DFT results

* the aqueous equilibrium [BiCl(H2O)7]²⁺ + Cl⁻ ⇌ [BiCl2(H2O)6]⁺ + H2O: DLPNO-CCSD(T)/CBS//B3LYP-D4 plus ωB97M-V/SMD solvation with no outer waters (remark: the same calculation in ωB97M-V/SMD missed its lab check; the method's mean absolute error on like measurements is 9.5 log units) log10 of the complex formation constant at 25 °C 10.9
* AlN (P63mc), wurtzite structure, in biaxial tension in (11-20), equal strains in the plane, free along its normal: r2SCAN strain energy at 0.8% biaxial strain 1.8 meV per atom, strain energy at 2% biaxial strain 11.1 meV per atom, strain energy at 4% biaxial strain 44.3 meV per atom, strain energy at 6% biaxial strain 98.5 meV per atom, strain energy at 8% biaxial strain 171.5 meV per atom, strain energy at 10% biaxial strain 261.0 meV per atom
* decomposition of the NO adsorbate to N and O adatoms on mixed Co/Si-terminated CoSi(100): optB88-vdW//rev-vdW-DF2 (remark: not checked against measurements) energy of reaction with all species adsorbed separately -1.51 eV
* single gas-phase pair of neutral F and Cr atoms, lowest-energy spin-unrestricted solution found: scalar-relativistic r2SCAN ⟨S**2⟩ at r = 0.125 Å 3.75, ⟨S**2⟩ at r = 0.15 Å 3.75, ⟨S**2⟩ at r = 0.2 Å 0.77, ⟨S**2⟩ at r = 0.25 Å 0.76, ⟨S**2⟩ at r = 0.3 Å 0.76, ⟨S**2⟩ at r = 0.35 Å 0.77
* 4H-silicon carbide, tungsten at the silicon position, 4H structure, k site of the Si sublattice, charge state 0, 2S = 2: HSE06 (remark: from a small supercell, whose images affect the defect strongly) d(W–C) for the 3 closest C atoms 2.01 angstrom, spring constant along the W–C axis for each of the 3 nearest C atoms 15.5 eV/Å², W–C distance (4th nearest C atom) 2.07 angstrom, W–C stretching force constant for the 4th nearest C atom 11.6 eV/Å²
* C_O in the Ru(0001)/a-HfO₂/Ru(0001) stack, interface #1, 1.3 Å from the electrode's outermost atomic layer, first shell of 3 Hf and 1 Ru, 10.5×10¹³/cm²: LAK (remark: one site in one model; the defect moves or rebonds away from this site; includes another atom's leaving its site; includes a wider rearrangement of the stack; only its sign was checked against measurements) change in electron barrier height, ΔΦB,n (positive = higher EWF) 0.11 eV
* gas-phase dissociative ionization e⁻ + tBu-amd → (CH3)3CNCNC(CH3)3 + CH3⁺ + 2 e⁻, parent molecule: the neutral radical of the N,N'-di-tert-butylacetamidinato ligand: B2GP-PLYP-D3(BJ)//ωB97X-D3(BJ) (remark: not checked against measurements) thermochemical reaction threshold ΔE(0 K) 10.13 eV
* o-silicon phosphide: rev-vdW-DF2 (remark: not checked against measurements) ΔGf(200 °C) in the harmonic approximation, relative to solid Si and black P -0.145 eV atom⁻¹, ΔGf(300 °C) in the harmonic approximation, relative to solid Si and black P -0.144 eV atom⁻¹, ΔGf(400 °C) in the harmonic approximation, relative to solid Si and black P -0.144 eV atom⁻¹
* amorphous phase of In-Ga-Zn-O with 1:2:1 cation stoichiometry, O atom (bonded to 2 Ga and 1 Zn; 3.28 Å from the defect) at an O vacancy (charge 0; the missing O was bonded to 1 In and 2 Ga; nearest metals In at 1.6 Å, Ga at 1.7 Å, Ga at 2.9 Å, In at 3.1 Å and Zn at 3.4 Å): LAK on r2SCAN geometries (remark: such values missed their lab check; a learned potential made the glass; includes a lasting rearrangement of the glass; the sign means little, as η is near 1) ¹⁷O QCC (C_Q) 5.01 MHz
* Ti(C₂H₅)Br₃ adsorbed on the Al-terminated Al₃Ti(110) surface: rev-vdW-DF2 shortest adsorbate-surface Ti-Ti bond length 2.76 angstrom, shortest Ti-Al distance (adsorbate Ti, surface Al) 2.77 angstrom, shortest Br-Al distance (adsorbate Br, surface Al) 2.50 angstrom, shortest C-Al distance (adsorbate C, surface Al) 2.15 angstrom, longest Ti-Br bond length in the adsorbate 2.65 angstrom, d(Ti–C) in the adsorbate 2.40 angstrom
* proton dissociation step [Ga(C₂H₈N₂)(H₂O)₄]^3+ <=> [Ga(C₂H₈N₂)(OH)(H₂O)₃]^2+ + H^+ in water, ligand, in any protonation state: ethylenediamine: ωB97M-V/SMD//B3LYP-D4 with 12 explicit outer waters plus a DLPNO-CCSD(T) correction found without them (remark: the same calculation in ωB97M-V/SMD missed its lab check; the method's mean absolute error on like measurements is 1.9 log units) pKa (25 °C) 4.2
* gas-phase reaction PdCp(allyl) + HF → Pd(allyl)F + CpH: CCSD(T)//PBE0-D3(BJ) (remark: not checked against measurements; the saddle lies below the separated products; the barrier from the reactants' complex may be much higher) single-step enthalpy of the transition state relative to separated reactants at 298 K 57.6 kJ mol⁻¹